DFT results

With optB88-vdW//r2SCAN+rVV10, we obtain for the reaction Si-H* + MoO2Cl2 → Si-MoO2Cl* + HCl (with one of its O inserted into a bond of the surface) on H/Si(100)-(2×1) at one H per dimer atom (1.18 nm² supercell) (remark: r2SCAN+rVV10 missed its lab check on barriers; a lower, reacted state exists; a spin crossing wasn't calculated; a structure isn't fully relaxed; other bonds change too; the saddle may be that of another motion) a reaction barrier from the adsorbed state of 1.10 eV. Calculations on the reaction O-H* + SiMe3(OEt) → O-SiMe2(OEt)* + CH4 (first ligand exchange) on α-cristobalite SiO2(101) terminated by 4.9 non-geminal single silanol groups per nm² (1.63 nm² surface cell) with RPBE//r2SCAN+rVV10 (remark: r2SCAN+rVV10 missed its lab check on barriers) yield an energy barrier measured from the adsorbed state of 2.14 eV, an energy of the transition state above the separated reactants of 2.17 eV, a reverse reaction barrier relative to the adsorbed product state of 3.20 eV and an overall activation energy, largest rise from any state to a later one, with desorption included of 2.17 eV. With ωB97M-V//r2SCAN+rVV10, we obtain for the reaction N-H* + Hf(OiPr)4 → N-Hf(OiPr)3* + iPrOH (Hf(OiPr)4 = tetraisopropoxohafnium) on amorphous Si3N4 with 4.3 NH2 and 4.3 NH per 100 Å² of surface (2.33 nm² supercell) (remark: r2SCAN+rVV10 missed its lab check on barriers; its edge-sharing tetrahedra may be unusually reactive; one patch of a glass that a learned potential made; the slab has a lower form) a reaction barrier from the adsorbed state of 1.09 eV and a saddle-point energy relative to the isolated reactants of -1.22 eV. Calculations on the etch step (*Ge)(*GeH)2GeF + HF(g) + H2O(g) → (*Ge)(*GeH)GeF2 + *GeH2 + H2O(g) (HF breaking the Ge-Ge chain bond, with H2O as the proton's relay) on H/Ge(110) at a coverage of one H on every top-layer Ge atom (1.36 nm² surface cell) with HSE06-D3(BJ)//r2SCAN+rVV10 with a ωB97M-V cluster correction (remark: r2SCAN+rVV10 missed its lab check on barriers) yield an activation energy Ea with respect to the adsorbed reactant state of 2.65 eV, a ΔETS vs. isolated reactants of 1.77 eV and an activation energy of the reverse reaction starting from the adsorbed products of 1.57 eV. With r2SCAN+rVV10, we obtain for the reaction C2H5* + H2 → C2H6 + H* at a full inhibitor layer of iodoethane (bound by EtI → C2H5* + I*; 2.7 per nm²) on clean Cu(111) (1.48 nm² supercell) (remark: this method missed its lab check on layers' densities and losses) a reaction barrier from the adsorbed state of 0.54 eV, a saddle-point energy relative to the isolated reactants of 0.50 eV, a highest energy barrier from a minimum lying on the path itself of 0.84 eV, a ΔE, separated reactants → adsorbed products of -1.34 eV, a reaction energy between isolated reactants and isolated products of -0.98 eV and a product desorption energy of 0.36 eV. With r2SCAN+rVV10, we obtain for the reaction H* + H* → H2(g) (recombinative desorption) at two neighbouring top atoms (Sc-H and Ga-H) on H-passivated GaN(0001) (H on 3 of every 4 surface atoms, 1.05 nm² slab cell) (remark: this method missed its lab check on barriers) an activation energy of 1.04 eV, a reverse reaction barrier relative to the adsorbed product state of 0.25 eV and an overall activation energy, largest rise from any state to a later one, with desorption included of 1.07 eV. Calculations on the etch step (*Ge)2GeCl2 + Cl2(g) → (*Ge)GeCl3 + *GeCl (Cl2 breaking the Ge-Ge back bond; once the site has reacted with 1 Cl2) on Si0.5Ge0.5(100)-2×1 capped with one Cl per dimer atom (at a site where one Ge atom starts bonded to Cl at 2.14, Cl at 2.25, Ge at 2.43, Ge at 2.53 Å, 1.22 nm² cell) with HSE06-D3(BJ)//r2SCAN+rVV10 (remark: r2SCAN+rVV10 missed its lab check on barriers; a lower path may exist; includes the strain of a crowded layer; one random arrangement of the alloy) yield an energy barrier from the adsorbed state of 0.52 eV, a ΔETS (relative to the separated reactants) of 0.32 eV, a reverse activation energy of 2.60 eV and a largest cumulative energy rise between any state and a later one on the reaction pathway of 0.52 eV. With RPBE//r2SCAN+rVV10, we obtain for the reaction RuCpEt(CO)2 → Ru(C5H5)Et(CO)* + CO* (RuCpEt(CO)2 = dicarbonyl(cyclopentadienyl)(ethyl)ruthenium) on bare W(110) (1.13 nm² cell) (remark: r2SCAN+rVV10 missed its lab check on barriers; a higher saddle may lie on the way; an unconfirmed saddle) a reaction barrier from the adsorbed state of 0.06 eV and a saddle-point energy relative to the isolated reactants of -1.28 eV. With rev-vdW-DF2 on r2SCAN+rVV10 geometries, we obtain for the reaction Si-C + NH3 → Si-NH2 + H-C of one molecule with one Si-C bond in amorphous Si28B24N54C8H10 cell representing SiBCN with 8 at.% H (reaction at the bond whose TS lies lowest of those examined) (remark: barely checked against measurements; the glass is a bond-switching model; this glass's gap and easiest reactions may be those of defects; probably about 0.2 eV too low, to judge by coupled cluster on molecules; the attacked bond doesn't fully break) an E_act with respect to the molecule's most favorable state next to the bond of 1.39 eV. With rev-vdW-DF2 on r2SCAN+rVV10 geometries, we obtain for the reaction Si-Si + HF → Si-F + H-Si of one molecule with one Si-Si bond in non-crystalline SiOₓ of composition x = 1.5 (Si44O66 cell) (reaction at the bond whose TS lies lowest of those examined) (remark: barely checked against measurements; the glass is a bond-switching model; probably about 0.2 eV too low, to judge by coupled cluster on molecules) an E_act with respect to the molecule's most favorable state next to the bond of 0.92 eV. With rev-vdW-DF2//r2SCAN+rVV10, we obtain for the reaction N-AlMe2* + H → N-AlMe* + CH4 (ligand's removal by a hydrogen atom; following N-H* + AlMe3 → N-AlMe2* + CH4; the grafted Al is bonded to one N and one NH2 of the surface) on AlN(10-10), with one NH2 on each top Al and one H on each top N (0.93 nm² cell) (remark: not checked against measurements) an energy barrier measured from the adsorbed state of 0.80 eV, an energy of the transition state above the separated reactants of 0.48 eV and a reverse reaction barrier relative to the adsorbed product state of 2.03 eV. With RPBE//r2SCAN+rVV10, we obtain for the reaction Hf(NMe2)4 → Hf(NMe2)3* + NMe2* (dissociative adsorption) on Ru(0001), with a quarter layer of O in hcp hollows (2×2) (1.01 nm² cell) (remark: r2SCAN+rVV10 missed its lab check on barriers; crowded by its periodic images) an energy barrier measured from the adsorbed state of 0.18 eV, an energy of the transition state above the separated reactants of 0.98 eV, a reverse activation energy of 0.04 eV and a max(Ej − Ei) over all states i and later states j of the reaction path of 0.98 eV. With r2SCAN+rVV10, we obtain for the ligand transfer O* + Hacnac → O-H* + acnac* (acnac = 4-iminopent-2-en-2-olate), which hands acnac to a top Hf atom (originally bonded to 5 O) on bare amorphous HfO2 surface (1.19 nm² surface cell) (remark: not checked against measurements; one patch of a glass that a learned potential made) an energy barrier from the adsorbed state of 0.43 eV, a ΔETS (relative to the separated reactants) of -2.09 eV and a reverse activation energy of 0.01 eV. With rev-vdW-DF2//r2SCAN+rVV10, we obtain for the reaction SiHCl3(g) → SiHCl2* + Cl* (dissociative adsorption; SiHCl2 goes to the Si atom and Cl to the Sb atom) at the two atoms of one dimer (bare Si and bare Sb) on otherwise hydrogen-terminated Si(001) 2x1 surface (2.36 nm² surface cell) (remark: r2SCAN+rVV10 missed its lab check on barriers; a lower path may exist; other bonds change too; the surface rearranged as it relaxed) an activation energy relative to the initial point of the path of 0.78 eV, an energy of the transition state above the separated reactants of 0.41 eV, a reverse activation energy of 0.55 eV and a max(Ej − Ei) over all states i and later states j of the reaction path of 0.78 eV. Calculations on the reaction GeH4(g) + Cl* → H* + GeH3Cl(g) (exchange with a surface group; the two bonds swap partners) at a surface Si atom on Cl-passivated Si0.75Ge0.25(001)-(2×1) strained to the Si lattice constant (−1.0%) (2.36 nm² surface cell) with ωB97M-V//r2SCAN+rVV10 with a CCSD(T) cluster correction (remark: not checked against measurements; one random arrangement of the alloy) yield an energy barrier measured from the adsorbed state of 1.73 eV, an energy of the transition state above the separated reactants of 1.59 eV, a reverse reaction barrier relative to the adsorbed product state of 1.53 eV and an overall activation energy, largest rise from any state to a later one, with desorption included of 1.73 eV. Calculations on the reaction Hf(NO3)4 → Hf(NO3)3* + NO3* on native oxide of molybdenum, modeled as amorphous MoO3 with 4.1 OH per nm² (1.46 nm² supercell) with HSE06-D3(BJ)//r2SCAN+rVV10 (remark: r2SCAN+rVV10 missed its lab check on barriers; a higher saddle may lie on the way; an unconfirmed saddle; one patch of a glass that a learned potential made) yield a reaction barrier from the adsorbed state of 1.14 eV and a saddle-point energy relative to the isolated reactants of 0.26 eV.